Simulation summary

1. wurtzite ZnO, pair made of a Cu dopant on a Zn site and a vacancy on the Zn sublattice (Cu(Zn)–V(Zn)), charge -2, spin 1/2, about Cs symmetry, nucleus: Zn with 4 O at 1.95 to 1.98 Å, 3.23 Å from the atom with the most spin, mean of 2 alike: PBEsol on HSE06 geometries (remark: the isotropic part lacks core polarization) isotropic hyperfine coupling constant of ⁶⁷Zn -1.02 MHz, ⁶⁷Zn dipolar hyperfine coupling T (A∥ = a_iso + 2T) 0.09 MHz